Simulation summary

WC predicts that AgCu2Sn in P-6m2 has an electronic density of states near the Fermi level (within about 0.2 eV) of 0.416 states/eV per atom and an average Fermi velocity of 9.337 10⁵ m/s.